First-principles data

According to r2SCAN meta-GGA, Au2Mo3V3 [R32] has a lowest optical phonon at the zone centre (negative if imaginary) of 85.32 cm⁻¹.
According to BEEF-vdW, O2RbSc [P6_3/mmc] (under 6 GPa) has a lowest optical phonon at the zone centre (negative if imaginary) of 74.41 cm⁻¹.
According to DFT (PBEsol), Ga3Al2N5 [Imm2] has a lowest optical phonon at the zone centre (negative if imaginary) of 131.0 cm⁻¹, a mean lattice thermal conductivity at 300 K of 89.61 W/(m K) and a mean lattice thermal conductivity at 300 K with a single isotope of each element of 95.75 W/(m K). In the lab, Al0.4Ga0.6N (alloy, P63mc) shows a thermal conductivity of 25 W/(m K) (300 K, 0.7 um thick HVPE film on sapphire, 3-omega).
At the GFN1-xTB (tight binding) level, In5NP4 [R3m] shows a lowest optical phonon at the zone centre (negative if imaginary) of 31.55 cm⁻¹.